{"compound": "hydrogenated amorphous silicon carbonitride (SiCN:H) with 21% H (modelled as Si46N32C26H28)", "system": "one H2O molecule, at one cell's bottleneck, in a ring of 10 Si, 6 C and 4 N atoms, centred 1.71 Å from the nearest atom of the undisturbed glass, closest contact H to H 1.60 Å, at the transition state", "method": "r²SCAN+rVV10", "remark": "the glass is a bond-switching model; for the intact gas, which may also react with the glass", "Bader charge q_mol of the molecule [e]": -0.07, "internuclear distance of the longest bond in the molecule [Å]": 0.983, "displacement of the most displaced atom of the amorphous host [Å]": 0.42, "deformation energy of the glass [eV]": 0.21}
{"compound": "TiO₂ in non-crystalline form", "system": "one triplet O2 molecule, site of lowest insertion energy in one supercell, nearest atom of the unperturbed glass 1.99 Å from its center, tightest contact O–O 2.39 Å, thermal motion neglected", "method": "r²SCAN+rVV10", "remark": "a learned potential made the glass; the search can miss sites where the gas takes an electron or reacts", "Bader charge q_mol of the molecule [e]": -0.08, "fraction of the free-molecule spin retained on the molecule": 0.94, "intramolecular bond distance [Å]": 1.224, "displacement of the most displaced atom of the amorphous host [Å]": 0.49, "deformation energy of the glass [eV]": 0.42}
{"compound": "silicon-rich hydrogenated amorphous silicon nitride (SiN:H) with 13% H (modelled as Si52N56H16)", "system": "one N2 molecule, at one cell's lowest site, centred 2.24 Å from the nearest atom of the undisturbed glass, closest contact N to H 2.14 Å, at rest", "method": "r²SCAN+rVV10", "remark": "the glass is a bond-switching model; for the intact gas, which may also react with the glass", "Bader charge q_mol of the molecule [e]": -0.07, "intramolecular bond distance [Å]": 1.113, "displacement of the most displaced atom of the amorphous host [Å]": 0.21, "deformation energy of the glass [eV]": 0.07}
{"compound": "GeSe₂ in non-crystalline form", "system": "one NH3 molecule, at the TS, bottleneck of one cell, d(center–nearest atom) = 2 Å in the unperturbed host, guest–host d_min = 2.40 Å for H···Se", "method": "r²SCAN+rVV10", "remark": "a learned potential made the glass; a lower path may be missing; the top is approximate, as no saddle converged", "Bader charge q_mol of the molecule [e]": 0.04, "internuclear distance of the longest bond in the molecule [Å]": 1.025, "displacement of the most displaced atom of the amorphous host [Å]": 1.33, "deformation energy of the glass [eV]": 0.81}
{"compound": "HfAl₂O₅ in non-crystalline form", "system": "one triplet O2 molecule, at one cell's bottleneck, in a ring of 4 Al, 1 Hf and 5 O atoms, centred 1.74 Å from the nearest atom of the undisturbed glass, closest contact O to O 2.27 Å, at the transition state", "method": "r²SCAN+rVV10", "remark": "a learned potential made the glass; the search can miss sites where the gas takes an electron or reacts; for the intact gas, which may also react with the glass", "Bader charge q_mol of the molecule [e]": -0.28, "fraction of the free-molecule spin retained on the molecule": 0.86, "intramolecular bond distance [Å]": 1.251, "displacement of the most displaced atom of the amorphous host [Å]": 0.53, "deformation energy of the glass [eV]": 1.17}
{"compound": "TiSi₂O₆ in non-crystalline form", "system": "one CH4 molecule, guest stationary in the most stable position of one cell, its centre 2.75 Å from the nearest atom of the empty glass, nearest guest–host pair H–O at 2.48 Å", "method": "r²SCAN+rVV10", "remark": "a learned potential made the glass; bonds of the glass change; counted from a lower form of the glass", "Bader charge q_mol of the molecule [e]": 0.01, "internuclear distance of the longest bond in the molecule [Å]": 1.091, "displacement of the most displaced atom of the amorphous host [Å]": 0.76, "deformation energy of the glass [eV]": 0.10}
{"compound": "amorphous CaMgSi2O6", "system": "one triplet O2 molecule, at one cell's bottleneck, in a ring of 1 Ca, 5 Si and 6 O atoms, centred 1.24 Å from the nearest atom of the undisturbed glass, closest contact O to Ca 2.34 Å, at the transition state", "method": "r²SCAN+rVV10", "remark": "a learned potential made the glass; bonds of the glass change; the search can miss sites where the gas takes an electron or reacts; a lower path may be missing", "Bader charge q_mol of the molecule [e]": -0.15, "fraction of the free-molecule spin retained on the molecule": 0.93, "intramolecular bond distance [Å]": 1.240, "displacement of the most displaced atom of the amorphous host [Å]": 1.28, "deformation energy of the glass [eV]": 1.20}
{"compound": "As₂Se₃ in non-crystalline form", "system": "one H2 molecule, at the TS, bottleneck of one cell, d(center–nearest atom) = 2.2 Å in the unperturbed host, guest–host d_min = 2.59 Å for H···Se", "method": "r²SCAN+rVV10", "remark": "a learned potential made the glass; a lower path may be missing", "Bader charge q_mol of the molecule [e]": -0.04, "intramolecular bond distance [Å]": 0.748, "displacement of the most displaced atom of the amorphous host [Å]": 0.75, "deformation energy of the glass [eV]": 0.29}
{"compound": "In₂O₃ in non-crystalline form", "system": "one H2 molecule, guest stationary in the most stable position of one cell, its centre 2.22 Å from the nearest atom of the empty glass, nearest guest–host pair H–O at 2.10 Å", "method": "r²SCAN+rVV10", "remark": "a learned potential made the glass; for the intact gas, which may also react with the glass", "Bader charge q_mol of the molecule [e]": -0.02, "intramolecular bond distance [Å]": 0.755, "displacement of the most displaced atom of the amorphous host [Å]": 0.13, "deformation energy of the glass [eV]": 0.08}